Computed values

Calculations on As substituting for Si in Ir2Si (Fm-3m) (1 in 8) with SG4 yield a DOS near E_F (about ±0.4 eV) of 0.761 states/eV per atom.